According to r2SCAN, the (101̄1) surface plane of rhombohedral Ru₃Zr₂Sb₂ (space group R3m) (top layer Sb, then Ru, Zr, Ru, Sb and Ru, from the bulk band edges) has an electron affinity of 3.4 eV. According to HSE06, a random alloy of MgSiP0.5As1.5 (space group I-42d) has a calculated band gap of 1.8 eV. According to HSE06, a random alloy of GeSSe (37.5% Se) (space group Pnma) has a calculated band gap with spin-orbit coupling of 1.55 eV and a calculated gap bowing of 0.03 eV. At the r2SCAN with HSE06 band edges level, Be on B's site in RbZn2(BO3)Cl2 (space group R32) (in the growth that favours it most) (remark: further charges may be stable) shows a formation energy with Fermi level in mid gap of 1.47 eV. At the HSE06 level, a K-on-Ba substitution in tetragonal Ba₂OTe (space group P4/nmm) (site at 0.75 0.25 0, multiplicity 2, Wyckoff letter a) (remark: further charges may be stable) shows a transition level above valence band (0/-1) of 0.04 eV and a transition level below conduction band (0/-1) of 2.56 eV. At the r2SCAN level, the (101) surface plane of tetragonal Al₂Fe₅Si (space group I4/mmm) (top layer half a plane of Fe, then Al, Fe and Fe) shows a work function of 4.4 eV. At the r2SCAN+rVV10 with HSE06 band edges level, a Ga self-interstitial in tetragonal AlGa₂Sb₃ (space group I4̄m2) shows a unpaired electrons (charge +1) of 0.00 and a unpaired electrons (charge 0) of 1. At the DD-RSH-CAM level, an Al self-interstitial in wurtzite aluminium antimonide (space group P6₃mc) shows a transition level above valence band (+1/0) of 1.68 eV and a transition level below conduction band (+1/0) of 0.02 eV. At the r2SCAN level, the (0001) surface plane of hexagonal chromium dinitride (space group P6₃/mmc) (top layer N, then Cr) shows an outer atoms move out from slab middle (N) of -0.11 Å. According to r2SCAN with HSE06 band edges, a Ba-on-K substitution in tetragonal Be₂Na₄K₂O₅ (space group P4₂/mnm) (at the allowed chemical potentials that minimize its formation energy) (remark: further charges may be stable) has a formation energy with Fermi level at valence band top (charge +1) of -2.39 eV and a formation energy with Fermi level at valence band top (charge 0) of 1.61 eV. At the r2SCAN level, the (100) surface plane of cubic PtSbSe (space group P2₁3) (top layer SbSe, then 2 Pt) shows a surface energy of 0.4 J/m2. At the HSE06 level, the (111) surface of half-Heusler YNiBi (space group F-43m) (ending in Y over Ni, from the bulk band edges) shows an electron affinity of 2.8 eV. According to r2SCAN, migration of the S interstitial in hexagonal lanthanum(III) oxide (charge state -2) (remark: In r2SCAN a form with the displaced host atom further from the guest, or the host further rearranged, lies up to 1.2 eV below the lowest compact form; The lowest form's or the saddle's largest moves, in the smaller cell and then in HSE06, add up to over 0.8 Å, so HSE06's value is less sure) has a migration barrier (within the (0 0 1) plane) of 1.03 eV. According to HSE06, an O-on-N substitution in monoclinic ordered Sc₀.₁₂₅Ga₀.₈₇₅N (space group Cm) (site at 0.76 0 0.65, multiplicity 2, Wyckoff letter a) has a transition level above valence band (+1/0) of 3.36 eV and a transition level below conduction band (+1/0) of 0.03 eV. At the r2SCAN+rVV10 level, rhombohedral GdBrF₂ (space group R3̄m) shows a layer net moment of 7 μB per formula unit, a layer thickness between outermost nuclei of 7.33 Å, a layer strain when freed of 0.0 %, a layer spacing in the crystal of 10.46 Å and a shortest contact between layers of 3.89 Å. At the r2SCAN level, the (101̄1) surface plane of trigonal Be₂MgN₂ (space group P3̄m1) (top layer Be, then N) shows an empty surface states below conduction bottom of 1.66 eV and a tensile surface stress averaged over directions of 3.0 N/m. At the r2SCAN level, a vacancy of Ti next to interstitial H in anatase TiO2 (space group I41/amd) shows a binding energy (positive if they attract) (v_Ti(-4) + H_i(+1) → v_Ti–H_i(-3)) of 1.11 eV. At the r2SCAN level, the (31-1) surface of Hf2Ti2N3 (space group C2/m) (ending in Ti over Hf2N3) shows an outer atoms move out from slab middle (Ti) of -0.11 Å. At the DD-RSH-CAM level, interstitial H in HgZn2S3 (space group Fdd2) (remark: further charges may be stable) shows a transition level above valence band (+1/-1) of 2.50 eV and a transition level below conduction band (+1/-1) of 0.10 eV. Experimentally, Bi2SrO4 (C2/m) has a density of 7.392 g/cm³ (from XRD lattice parameters). According to r2SCAN+rVV10, monoclinic Bi₂SrO₄ (space group C2/m) has an energy above hull of 0.0 meV/atom, a cohesive energy of 4.54 eV/atom, a density of 7.61 g/cm³ and a formation energy with spin-orbit coupling of -1.799 eV/atom. At the r2SCAN with HSE06 band edges level, N on O's site in LaPdSbO6 (space group P312) shows a zero phonon line (hole capture at charge -1) of 2.50 eV, a relaxation energy (hole capture at charge -1) of 0.78 eV, a mean phonon energy (hole capture at charge -1) of 49 meV, a lower bound on the Huang Rhys factor (hole capture at charge -1) of 16.0, a classical barrier to nonradiative capture (hole capture at charge -1) of 0.95 eV and an emission peak if radiative (hole capture at charge -1) of 1.72 eV. When MnSe (Fm-3m) is measured, the formation enthalpy is -155.6 kJ/mol (cubic, 298 K). At the r2SCAN level, α-manganese(II) selenide (space group Fm3̄m) shows a formation energy of -0.9 eV/atom. According to r2SCAN, the (0001) surface of Y2Mg17 (space group R-3m) (ending in 3 Mg over 3 Mg and 3 Mg and, on the other side, ending in Mg over Y2Mg6) has a mean surface energy of 0.79 J/m² and a mean tensile surface stress averaged over directions of 1.6 N/m. At the r2SCAN level, the (10-11) surface of In2(CN2)3 (space group R-3c) (ending in CN2 over InN, from the bulk band edges) shows an ionization energy of 7.2 eV. According to r2SCAN with HSE06 band edges, an Al-on-Si substitution in monoclinic BeSiAsP (space group Cc) has a transition level above valence band (0/-1) of 0.05 eV and a transition level below conduction band (0/-1) of 1.66 eV. At the r2SCAN with HSE06 band edges level, a F-on-Se substitution in rhombohedral Ga₄CdAs₄Se (space group R3m) (remark: further charges may be stable) shows a transition level above valence band (+1/-1) of 0.69 eV and a transition level below conduction band (+1/-1) of 0.42 eV. According to r2SCAN+rVV10 with HSE06 band edges, a Br-on-Se substitution in rhombohedral ScSiSe₃ (space group R3̄) (at the allowed chemical potentials that minimize its formation energy) has a formation energy with Fermi level in mid gap of 0.58 eV. At the r2SCAN+rVV10 level, rhombohedral In₃Bi₃S₈ (space group R3̄m) shows a nearest neighbours (In–S) of 2.57 Å and a nearest neighbours (Bi–S) of 2.83 Å. At the HSE06 level, the (100) surface plane of double perovskite barium zinc tungstate (top layer ZnWO₄, then O, from the bulk band edges) shows an ionization energy of 7.7 eV. At the r2SCAN+rVV10 level, the (0001) surface plane of rhombohedral Sb₄S₃ (space group R3̄m) (top layer S, then Sb) shows a cleavage energy of 18.7 meV/Å² and a tensile surface stress averaged over directions of 0.1 N/m. According to r2SCAN, the (001) surface plane of orthorhombic GaPdY (space group Pnma) (top layer Ga, then Pd) has a tensile surface stress averaged over directions of 0.7 N/m. According to r2SCAN+U, the (110) surface of Na2UO2(BO3) (space group Cmcm) (ending in O over U) has a surface energy of 0.9 J/m2.